compound  system  functional  remark  result
θ-phase TaN(0001) capped by one monolayer of NH in the next N positions  bis(ethylcyclopentadienyl)ruthenium adsorbed, at a gas pressure of 10 Pa, in a 0.89 nm² simulation cell  transition-state theory on r²SCAN+rVV10  not checked against measurements; a structure isn't fully relaxed; crowded by its periodic images  log10 of the equilibrium fractional coverage by the intact molecule, ignoring reactions (250 °C) -4.3
bare copper(111)  H2 adsorbed on a full inhibitor layer of thiophene (bound by thiophene → C4H3S* + ½ H2; 4.7 per nm²), at a gas pressure of 10 Pa, in a 1.48 nm² simulation cell  transition-state theory on rev-vdW-DF2//r²SCAN+rVV10  r2SCAN+rVV10 missed its lab check on layers' densities and losses  log10 of the equilibrium fractional coverage by the intact molecule, ignoring reactions (250 °C) -7.4
amorphous MoO₃ surface bearing 4.1 OH groups per square nanometer, a model of the native oxide on Mo metal  MoO2Cl2 adsorbed on a full inhibitor layer of bis(dimethylamino)dimethylsilane (bound by SiMe2(NMe2)2 + H* → SiC4H12N* + C2H7N; 2.0 per nm²), less one molecule per cell,, at a gas pressure of 10 Pa, in a 1.46 nm² simulation cell  transition-state theory on HSE06-D3(BJ)//r²SCAN+rVV10  not checked against measurements; one patch of a glass that a learned potential made; with estimated vibrations  log10 of the equilibrium fractional coverage by the intact molecule, ignoring reactions (400 °C) -7.1
bare Pt(111)  HfCl4 adsorbed on a full inhibitor layer of aniline (bound by aniline → aniline*; 1.8 per nm²), 1.67 nm² cell, gas at 10 Pa  transition-state theory on r²SCAN+rVV10  not checked against measurements; it binds more strongly between the inhibitors; rates may be too high at low temperature; with estimated vibrations  log10 of the equilibrium fractional coverage by the intact molecule, ignoring reactions (250 °C) -1.1